First-principles data

GGA-PBE run on MgO, (110)-oriented film, thickness ~8 Å, Cd replacing the outermost Mg atoms finished: ionization energy = 5.23 eV
rVV10 run on CdSn5O6 (Pmm2), neutral Sn vacancy (site 3 of 3), 24-atom cell finished: density of states within about 0.4 eV of the Fermi level = 0.210 states/eV per atom